triclinic C14H6Dy2K2O18 (space group P-1) by r2SCAN+rVV10 -> potassium 3p occupation number per atom 6.0, barycentre of the filled part of the K 3p band referenced to the valence band edge E_v -11.21 eV, dysprosium 5d occupation number per atom 1.2, barycentre of the filled part of the Dy 5d band referenced to the valence band edge E_v -4.18 eV, hydrogen 1s occupation number per atom 0.5, barycentre of the filled part of the H 1s band referenced to the valence band edge E_v -6.25 eV
monoclinic NiSn3(PO4)4 (space group Pm) by r2SCAN+U -> phosphorus 3p occupation number per atom 1.1, barycentre of the filled part of the P 3p band referenced to the valence band edge E_v -7.32 eV, oxygen 2p occupation number per atom 5.0, barycentre of the filled part of the O 2p band referenced to the valence band edge E_v -5.16 eV
monoclinic Nb6CP2 (space group P2_1/c) by r²SCAN -> niobium 4d occupation number per atom 4.2, DOS-weighted average of E − E_F over occupied Nb 4d states -2.77 eV, carbon 2p occupation number per atom 3.1, DOS-weighted average of E − E_F over occupied C 2p states -4.56 eV, phosphorus 3p occupation number per atom 3.5, DOS-weighted average of E − E_F over occupied P 3p states -5.06 eV
trigonal CsRbPbF6 (space group P312) by r²SCAN -> lead 6p occupation number per atom 0.7, barycentre of the filled part of the Pb 6p band referenced to the valence band edge E_v -2.06 eV, fluorine 2p occupation number per atom 5.6, barycentre of the filled part of the F 2p band referenced to the valence band edge E_v -0.66 eV
tetragonal Ba5Ge3 (space group P4/ncc) by r²SCAN -> barium 5p occupation number per atom 6.0, DOS-weighted average of E − E_F over occupied Ba 5p states -14.18 eV, germanium 4s occupation number per atom 1.7, DOS-weighted average of E − E_F over occupied Ge 4s states -7.43 eV, germanium 4p occupation number per atom 4.1, DOS-weighted average of E − E_F over occupied Ge 4p states -1.25 eV
BaZnOTe (space group P63mc) by r2SCAN+rVV10 -> tellurium 5s occupation number per atom 1.9, barycentre of the filled part of the Te 5s band referenced to the valence band edge E_v -10.62 eV, tellurium 5p occupation number per atom 5.1, barycentre of the filled part of the Te 5p band referenced to the valence band edge E_v -1.96 eV
hexagonal Ta2Cr3Cu (space group P6_3/mmc) by r²SCAN -> tantalum 5d occupation number per atom 4.0, DOS-weighted average of E − E_F over occupied Ta 5d states -2.13 eV, chromium 3d occupation number per atom 5.2, DOS-weighted average of E − E_F over occupied Cr 3d states -1.94 eV, copper 3d occupation number per atom 9.6, DOS-weighted average of E − E_F over occupied Cu 3d states -3.82 eV
monoclinic SrZnUO5 (space group C2/c) by r²SCAN -> zinc 3d occupation number per atom 9.9, barycentre of the filled part of the Zn 3d band referenced to the valence band edge E_v -4.60 eV, uranium 6d occupation number per atom 1.7, barycentre of the filled part of the U 6d band referenced to the valence band edge E_v -3.43 eV, uranium 5f occupation number per atom 2.4, barycentre of the filled part of the U 5f band referenced to the valence band edge E_v -2.02 eV
monoclinic BaSr3Zn (space group C2/m) by r²SCAN -> barium 5p occupation number per atom 6.0, DOS-weighted average of E − E_F over occupied Ba 5p states -14.53 eV, zinc 3d occupation number per atom 10, DOS-weighted average of E − E_F over occupied Zn 3d states -7.22 eV
tetragonal NiRh5Zn4 (space group P4/mmm) by r²SCAN -> nickel 3d occupation number per atom 8.6, DOS-weighted average of E − E_F over occupied Ni 3d states -2.35 eV, rhodium 4d occupation number per atom 8.6, DOS-weighted average of E − E_F over occupied Rh 4d states -2.13 eV, zinc 3d occupation number per atom 10, DOS-weighted average of E − E_F over occupied Zn 3d states -6.77 eV
Ta2FeCo (space group Amm2) by r²SCAN -> tantalum 5d occupation number per atom 4.1, DOS-weighted average of E − E_F over occupied Ta 5d states -2.64 eV, iron 3d occupation number per atom 6.9, DOS-weighted average of E − E_F over occupied Fe 3d states -1.78 eV, cobalt 3d occupation number per atom 7.8, DOS-weighted average of E − E_F over occupied Co 3d states -2.16 eV
tetragonal LuCrO4 (space group I4_122) by r2SCAN+U -> lutetium 5d occupation number per atom 1.1, barycentre of the filled part of the Lu 5d band referenced to the valence band edge E_v -4.71 eV, lutetium 4f occupation number per atom 14, barycentre of the filled part of the Lu 4f band referenced to the valence band edge E_v -3.42 eV, chromium 3d occupation number per atom 3.9, barycentre of the filled part of the Cr 3d band referenced to the valence band edge E_v -4.94 eV
CsKCd2F6 (space group P4/mmm) by r²SCAN -> fluorine 2p occupation number per atom 5.8, barycentre of the filled part of the F 2p band referenced to the valence band edge E_v -1.97 eV
KCdInBr6 (space group P-31c) by r2SCAN+rVV10 -> potassium 3p occupation number per atom 6.0, barycentre of the filled part of the K 3p band referenced to the valence band edge E_v -11.71 eV, cadmium 4d occupation number per atom 10, barycentre of the filled part of the Cd 4d band referenced to the valence band edge E_v -6.81 eV, indium 5s occupation number per atom 0.9, barycentre of the filled part of the In 5s band referenced to the valence band edge E_v -5.44 eV
Sc2Mg3Ag3 (space group R3m) by r²SCAN -> scandium 3d occupation number per atom 2.1, DOS-weighted average of E − E_F over occupied Sc 3d states -1.44 eV, silver 4d occupation number per atom 9.8, DOS-weighted average of E − E_F over occupied Ag 4d states -5.25 eV
triclinic C32H30Cu2N6O6 (space group P-1) by r2SCAN+rVV10 -> nitrogen 2p occupation number per atom 3.5, barycentre of the filled part of the N 2p band referenced to the valence band edge E_v -5.06 eV, hydrogen 1s occupation number per atom 0.6, barycentre of the filled part of the H 1s band referenced to the valence band edge E_v -6.46 eV, copper 3d occupation number per atom 9.3, barycentre of the filled part of the Cu 3d band referenced to the valence band edge E_v -2.67 eV